First-principles data

- m-HfO2(010) with TiN(001) top and bottom electrodes and 3.7 additional O atoms per nm², Hf atom (bonded to 5 O at 1.99 to 2.19 Å and 1 F at 2.02 Å; bonded to the added F; 3.6 Å into the monoclinic HfO2(010) from the electrode's outer plane) at interstitial F (2.6 Å into the monoclinic HfO2(010) from the electrode's outer plane) in a stack: r²SCAN (remark: one small model of the interface; includes a wider rearrangement of the stack) Bader charge of Hf (ground state) 2.68 e, gain of electrons on the atom with a core hole (in the bands within about 1 eV of the Fermi level) 0.24
- Ru substituting for Al at the (211) twin boundary in θ-CuAl2, one solute atom per 0.74 nm²: PBEsol (remark: not checked against measurements) Rice-Wang change in the work of separation per solute atom (negative if embrittling) (solute at its most stable site on either fracture surface) 0.41 eV
- hexagonal gallium nitride, Ir_i, N↑ − N↓ equivalent to 1 μB at q = +2 and 0 μB at q = +1: r²SCAN (remark: one charge is never the lowest (negative U)) mass-weighted displacement ΔQ between the charge states (+2/+1) 1.52 amu^½ Å, largest displacement of an atom between the charge states (+2/+1) 0.10 Å
- CO2 adsorbed on Rh(111) precovered with 6.0 O per nm², 1.01 nm² cell: optB88-vdW//rev-vdW-DF2 (remark: the same calculation in rev-vdW-DF2 missed its lab check on clean surfaces) adsorption energy (negative if bound) -0.35 eV, change in adsorption energy from the clean surface (positive if weaker) -0.12 eV
- amorphous indium zinc oxide with an atomic In:Zn ratio of 2:1, Zn atom (neighbours O at 1.86, 1.99, 2.00 and 2.03 Å; H at 1.80 Å; nearest metal Zn at 3.00 Å; 1.8 Å from the defect) at an O vacancy holding two H (charge +1; as two H on metals; the missing O was bonded to 3 In and 1 Zn; nearest metals In at 2.2 Å, In at 2.2 Å, In at 2.5 Å, Zn at 2.6 Å and In at 3.3 Å): LAK on r2SCAN geometries (remark: a learned potential made the glass; the structure isn't a minimum in HSE06; this form is never the stable one in HSE06) net s spin on the atom (in its PAW sphere) -0.015 electrons, net p spin on the atom (in its PAW sphere) -0.010 electrons, net d spin on the atom (in its PAW sphere) 0.105 electrons
- an isolated pair of neutral Ar and Te atoms, lowest electronic state found, relative to the separate atoms: scalar-relativistic r2SCAN (remark: not checked against measurements) interaction energy (1.2 Å apart) 80.39 eV, interaction energy (1.3 Å apart) 54.80 eV, interaction energy (1.4 Å apart) 37.10 eV, interaction energy (1.5 Å apart) 25.05 eV, interaction energy (1.6 Å apart) 16.93 eV, interaction energy (1.8 Å apart) 7.848 eV
- surface step CH3NC(CH3)NCH2* + O* → CH3NC(CH3)NCH* + OH* on the (10-15) face of ruthenium: optB88-vdW//rev-vdW-DF2 (remark: not checked against measurements) reaction energy (each species adsorbed separately) 0.41 eV
- amorphous InGaZnO4 with 6.9 OH/nm², reaction SiMe3(NMe2) → SiMe3* + NMe2* (SiMe3(NMe2) = (dimethylamino)trimethylsilane), A = 1.16 nm² per cell: HSE06-D3(BJ)//r2SCAN+rVV10 (remark: r2SCAN+rVV10 missed its lab check on barriers; a lower path may exist; one patch of a glass that a learned potential made; the slab has a lower form) activation barrier (from the adsorbed state) 0.95 eV, transition-state energy (relative to the separated reactants) -0.12 eV